Calculations on a (10-10)-oriented In6PN5 surface (P31m) (16.4 Å thick layer) with MACE-MPA-0 (machine-learned potential) yield a specific surface energy of 1.11 J/m2.
With DFT (PBE), we obtain for the (11-20) surface of NaLuS2 (R-3m) (3.9 Å film) (remark: doubtful: it includes the strain energy of another functional's geometry) a specific surface energy of 0.70 J/m2.